| crystal | symmetry | system | functional | remark | E<sub>b</sub> for Fermi level at the host's own trapped hole's level (energy cost of separating the pair) [eV] |
|---|---|---|---|---|---|
| monoclinic HfO2 | P21/c | In on Hf's site next to Ta on Hf's site | HSE | the host may rearrange around In_Hf(+1) | -0.16 |